Calculated properties

According to MACE-MPA-0 (machine-learned potential), AlGeO₃(101̄0) (space group P3̄1m) (film 4.2 angstroms in thickness) has a surface energy of 1.10 J/m².